First-principles data

- scheelite-type YVO4 [I41/a]: DFT (PBEsol) (remark: doubtful: it includes the strain energy of another functional's geometry) formation energy -3.03 eV/atom